Computed values

- α-W2La2O9, titanium-for-lanthanum substitution (TiLa) (site 1 of 2), substitution level 1/4: r2SCAN net spin magnetic moment per cell 1 Bohr magnetons, largest on-site spin moment 0.682 Bohr magnetons
- NiTaGe [#62], (100) slab, 6.2 Å slab: r2SCAN D(E) averaged from about 0.2 eV below to about 0.2 eV above EF 0.976 states/eV per atom
- Sn2GeZnO4 [#6]: MACE-MPA-0 (machine-learned potential) (remark: doubtful: it includes the strain energy of another functional's geometry) E_form -1.30 eV/atom
- MgRuRhSi [F-43m], (110) surface, 6.3 Å film: r2SCAN+SOC work function Φ 4.30 eV
- InPt2Y2 [#127], (100) slab, 11.5 Å slab: HSE06 work function Φ 3.17 eV
- In6AsSb5 [#38], (010) slab, 8.9 Å slab: HSE06 calculated energy gap 0.00 eV
- Sn2Rh6Ti3Ge [#71]: PET-OMAD-S (machine-learned potential) average volume per atom 14.8 Å³/atom
- rock-salt magnesium selenide, tellurium-for-selenium substitution (TeSe), substitution level 1/27: PET-OMat-S (machine-learned potential) substitution energy E_sub 1.10 eV
- ZnCo3 [#166], (11-20) slab, 5.0 Å slab: PBEsol work function Φ 4.45 eV
- Nb3TiCN3 [#160], (11-20) slab, 7.7 Å slab: PET-MAD-S 1.6 (machine-learned potential) surface energy 2.72 J/m²
- Al3ScBa6O12 [#38]: PBEsol (remark: doubtful: the cell and its end members may not have kept one structure) energy of mixing ΔE_mix (reference states: Ba3Al2O6 and Ba3Sc2O6, both in space group I4/mmm) -1.196 meV atom⁻¹
- Zr4Mg3, (101) film, ~9 Å thick ({771} of the parent cubic lattice), outermost Mg replaced by Li: r2SCAN work function Φ 3.26 eV